WC gives Pt$_{2}$NiCu$_{9}$ in Cmmm (+4.5% biaxial strain in the (001) plane, other dimensions held) a density of states within about 0.4 eV of the Fermi energy of 0.643 states/eV per atom.